First-principles data

C₁₅H₁₉N in P1̄; r²SCAN+rVV10; formation energy from the elements: -0.06 eV per atom
BaCu2Zn3 in Cmcm; r2SCAN; formation energy from the elements: -0.19 eV per atom